Simulation summary

| crystal | case | method | remark | initial-state O 1s core-level binding energy shift relative to the O average in the defect-free film [eV] | defect-induced initial-state shift in the O 1s binding energy of the same atom [eV] |
|---|---|---|---|---|---|
| amorphous form of InGaZnO4 | O atom (neighbours Ga at 1.87 Å (which has 4 O), Zn at 1.93 Å (4 O), In at 2.08 Å (5 O); 2.76 Å from the defect) at an O vacancy (charge +2; the missing O was bonded to 2 In and 1 Zn; nearest metals Zn at 2.0 Å, In at 2.1 Å, In at 2.3 Å, Zn at 2.7 Å and Zn at 3.1 Å) | DFT-r2SCAN | not checked against measurements; a learned potential made the glass; without the cell's charged background, about 0.2 eV higher per unit of positive charge; with the core hole its sign may differ | 0.36 | 0.53 |